Calculated properties

In-Ga-Zn oxide (amorphous, 2:2:1 metal atomic ratio), O atom (bonded to 1 In, 2 Ga and 1 Zn; 3.07 Å from the defect) at interstitial H (charge -1; as H on metal; nearest metals Zn at 1.6 Å, In at 2.3 Å, In at 2.6 Å, Ga at 3.4 Å and In at 3.6 Å) by HSE06 on r²SCAN geometries (remark: such values missed their lab check; a learned potential made the glass; usually not the lowest form at this charge) -> oxygen-17 quadrupolar coupling C_Q 3.27 MHz
a-InGaZnO4 at a low density of 4.75 g/cm³, O atom (bonded to 1 Ga and 2 Zn; 3.50 Å from the defect) at an O vacancy holding one H (charge -1; as H on metal; the missing O was bonded to 1 Ga and 2 Zn; nearest metals Ga at 1.8 Å, Zn at 2.3 Å, Zn at 2.7 Å, In at 3.1 Å and Ga at 3.8 Å) by HSE06 on r²SCAN geometries (remark: such values missed their lab check; a learned potential made the glass; metals trap two of the electrons, and in HSE06 such forms are almost never as stable as charge +1) -> oxygen-17 quadrupolar coupling C_Q 4.89 MHz
In-Ga-Zn oxide (amorphous, 2:1:1 metal atomic ratio), O atom (bonded to 3 In; 3.71 Å from the defect) at interstitial H (charge +1; as a hydroxyl; nearest metals Ga at 2.5 Å, Zn at 2.6 Å, In at 2.7 Å, Zn at 2.8 Å and In at 3.0 Å) by LAK on r²SCAN geometries (remark: such values missed their lab check; a learned potential made the glass; includes a lasting rearrangement of the glass) -> oxygen-17 quadrupolar coupling C_Q 4.04 MHz
amorphous In-Zn oxide (In:Zn = 1:1), O atom (bonded to 1 In and 3 Zn at 1.91 to 2.21 Å), defect-free, quenched sample 4 by LAK on r²SCAN geometries (remark: such values missed their lab check; a learned potential made the glass) -> oxygen-17 quadrupolar coupling C_Q 2.18 MHz